DFT results

LaAs2P3 in P2_1/m, no. 11, 600 K; r2SCAN; intragranular κ_lat along the a axis (grain size 100 nm): 0.61 W m⁻¹ K⁻¹; phonon thermal conductivity in the b direction inside one 100 nm grain: 1.4 W m⁻¹ K⁻¹; phonon thermal conductivity in the c direction inside one 100 nm grain: 1.2 W m⁻¹ K⁻¹
NbMnBa2O6 in I4/mmm, no. 139, 600 K; r2SCAN+U; intragranular κ_lat along the a axis (grain size 100 nm): 3.1 W m⁻¹ K⁻¹; phonon thermal conductivity in the b direction inside one 100 nm grain: 3.1 W m⁻¹ K⁻¹; phonon thermal conductivity in the c direction inside one 100 nm grain: 2.2 W m⁻¹ K⁻¹
VO2 in Pnma, at 600 K; r2SCAN+U; intragranular κ_lat along the a axis (grain size 100 nm): 3.5 W m⁻¹ K⁻¹; phonon thermal conductivity in the b direction inside one 100 nm grain: 4.2 W m⁻¹ K⁻¹; phonon thermal conductivity in the c direction inside one 100 nm grain: 3.4 W m⁻¹ K⁻¹
Sr4AlTaO8 in Cmmm, at 600 K; r2SCAN; intragranular κ_lat along the a axis (grain size 100 nm): 2.9 W m⁻¹ K⁻¹; phonon thermal conductivity in the b direction inside one 100 nm grain: 2.3 W m⁻¹ K⁻¹; phonon thermal conductivity in the c direction inside one 100 nm grain: 2.9 W m⁻¹ K⁻¹
Ag3GeP7 in P2_1/m, no. 11, 300 K; r2SCAN; intragranular κ_lat along the a axis (grain size 100 nm): 1.5 W m⁻¹ K⁻¹; phonon thermal conductivity in the b direction inside one 100 nm grain: 1.5 W m⁻¹ K⁻¹; phonon thermal conductivity in the c direction inside one 100 nm grain: 1.2 W m⁻¹ K⁻¹
TaMnLaSrO6 in Pc, no. 7, 300 K; r2SCAN+U; intragranular κ_lat along the a axis (grain size 100 nm): 2.2 W m⁻¹ K⁻¹; phonon thermal conductivity in the b direction inside one 100 nm grain: 1.9 W m⁻¹ K⁻¹; phonon thermal conductivity in the c direction inside one 100 nm grain: 2.2 W m⁻¹ K⁻¹
In2Zn2S5 in R3m, no. 160, 300 K; r2SCAN+rVV10; intragranular κ_lat along the a axis (grain size 100 nm): 3.0 W m⁻¹ K⁻¹; phonon thermal conductivity in the b direction inside one 100 nm grain: 3.0 W m⁻¹ K⁻¹; phonon thermal conductivity in the c direction inside one 100 nm grain: 0.81 W m⁻¹ K⁻¹
La2O2Se in P6_3/mmc, no. 194, 300 K; r2SCAN; intragranular κ_lat along the a axis (grain size 100 nm): 6.5 W m⁻¹ K⁻¹; phonon thermal conductivity in the b direction inside one 100 nm grain: 6.5 W m⁻¹ K⁻¹; phonon thermal conductivity in the c direction inside one 100 nm grain: 4.0 W m⁻¹ K⁻¹